DFT results

BaSrSnTiO6 (space group F-43m) was studied in SevenNet-0+D3(BJ) (machine-learned potential), where its θD from the mean sound velocity equals 546.9 K. Within PBE+D3(BJ), a sheet of In2SeS (space group Cm) (2 layers) is found to have a cleavage energy Ecl of 0.31 J/m2. Within PBEsol, a neutral Sb interstitial in LiSbTe2 (space group P-3m1) (36-atom cell, from the pure elements) (remark: doubtful) is found to have an E_f of 2.19 eV. A (001)-oriented surface of rock-salt NbC (space group Fm-3m, No. 225) (17.8 Å film) was studied in PBEsol, where its theoretical band-gap energy equals 0.00 eV. Measurements on bulk NbC (NaCl type, Fm-3m) find a band gap of 0 eV (a metal, no gap). Within r2SCAN, O-site N (N(O)) (site 6 of 6) in ordered W0.5Mo0.5O3 (space group P2_1/m, No. 11) (8.33% N) is found to have a total spin moment per cell of 1 Bohr magnetons and a largest single-site spin moment (m_max) of 0.616 Bohr magnetons. NbSnS4 (space group P2/m, No. 10) was studied in r²SCAN+D3(BJ), where its ΔEf equals -0.86 eV/atom. Within PET-OMat-S (machine-learned potential), ordered Hf0.25Ti0.75Si2 (space group C222, No. 21) is found to have a ΔEf of -0.52 eV/atom. Within MS2, the (001) surface of C54 TiSi2 (space group Fddd) (4.3 Å film) is found to have a work function of 3.85 eV. Experimentally, TiSi2 (Fddd) has a work function of 3.95 eV. MnVFe2Co2Si2 (space group P-4m2, No. 115) was studied in RPBE, where its theoretical band-gap energy equals 0.00 eV. A (11-20)-oriented surface of ordered Ga0.5Al0.5As (space group P3m1, No. 156) (4.0 Å film) was studied in PBEsol, where its mean nearest-neighbour distance equals 2.407 Å, its z_max − z_min of the slab's atomic positions equals 2.473 Å and its minimum nearest-neighbour distance equals 2.406 Å. CsCrAs2Te7 (space group C2, No. 5) was studied in SCAN (remark: doubtful), where its electron effective mass equals 0.26 mₑ. A neutral vacant Ni site (Va(Ni)) in RuNiAl2 (space group P4/mmm, No. 123) (32-atom cell, from the pure elements) was studied in PBE, where its E_f equals 1.39 eV. A (100) thin film of TiIrSi2 (about 8 Å thick (on the ordered crystal's own axes), with Ru for the outermost Ir) was studied in PBEsol, where its density of states within about 0.2 eV of the Fermi energy equals 0.593 states/eV per atom. Ga-site In (In(Ga)) in SrGaAl2Si (space group P-3m1, No. 164) (1 in 8) was studied in MACE-MPA-0 (machine-learned potential), where its substitution energy E_sub equals 0.54 eV. Within r2SCAN, Bi substituting for Pb in Ti4HgPbC2 (space group P-6m2) (1 in 4) is found to have a density of states within about 0.4 eV of the Fermi energy of 0.482 states/eV per atom. A (11-20)-oriented surface of ordered In0.5Sc0.5N (space group P3m1, No. 156) (7.1 Å film) was studied in AM05, where its VBM depth below vacuum equals 4.39 eV. hexagonal diamond Si (space group P63/mmc) was studied in WC, where its bulk modulus K equals 91 GPa. In experiments on Si (Fd-3m), the bulk modulus is 97.8 GPa. A neutral vacant vanadium site (Va(V)) in CV2 (space group P-3m1, No. 164) (27-atom cell, V-rich) was studied in PBEsol, where its E_f equals 4.80 eV. Within PBEsol, a (100)-oriented surface of ε-Au3In (7.1 Å film) is found to have a density of states within about 0.2 eV of the Fermi energy of 0.440 states/eV per atom. Ba3Cd2As4 (space group C2/m, No. 12) was studied in PBE, where its minimum nearest-neighbour distance equals 2.523 Å. Within PBE+D3(BJ), a nanosheet of ordered W0.75Mo0.25S1.5Se0.5 (space group Cm, No. 8) (2 layers) (remark: doubtful) is found to have a CBM depth below vacuum of 3.65 eV. Within r2SCAN, a (11-20)-oriented surface of hexagonal MoP (9.6 Å film) is found to have a density of states within about 0.2 eV of the Fermi energy of 0.810 states/eV per atom. A (110)-oriented surface of B3 ZnO (4.8 Å film) was studied in PBEsol+U (remark: doubtful: it includes the strain energy of another functional's geometry), where its surface energy σ equals 1.12 J/m2. Within PBEsol, 2H-WSe2 is found to have a theoretical largest eigenvalue gap in the neighborhood of the Fermi level of 0.826 eV and a theoretical HOMO-LUMO gap of 0.826 eV. Experimentally, WSe2 (P63/mmc) has a band gap of 1.2 eV (indirect). A (101)-oriented surface of CaCo2As2 (space group I4/mmm, No. 139) (11.0 Å film) was studied in PET-OMat-S (machine-learned potential), where its surface energy σ equals 0.88 J/m2. Within PW91, a (100)-oriented surface of Mg3RuC4 (space group Immm, No. 71) (8.5 Å film) (remark: doubtful: it includes the strain energy of another functional's geometry) is found to have a surface energy σ of 1.21 J/m2. Within PBE, a (100)-oriented surface of HfO2 (space group P4_2/nmc, No. 137) (10.8 Å film) is found to have a surface energy σ of 0.92 J/m2. Within PBEsol, a (001)-oriented surface of Sc2GaN3 (space group I4/mmm, No. 139) (19.7 Å film) is found to have a CBM depth below vacuum of 3.33 eV. InAlSbBi (space group R3m) was studied in SCAN, where its theoretical band-gap energy equals 0.00 eV. TlBiTe2 (space group R-3m, No. 166) was studied in PBE, where its theoretical largest eigenvalue gap in the neighborhood of the Fermi level equals 0.508 eV and its theoretical HOMO-LUMO gap equals 0.508 eV. A (11-20)-oriented surface of ordered Ga0.4Al0.6As (space group Cm, No. 8) (6.0 Å film) was studied in PBEsol, where its theoretical band-gap energy equals 0.19 eV. The (11-20) surface of hcp Ag (space group P63/mmc) (5.9 Å film) was studied in EAM (force field), where its surface energy σ equals 0.76 J/m2. In experiments on Ag (Fm-3m), the mean surface energy is 1.14 J/m² (crystal-vapour).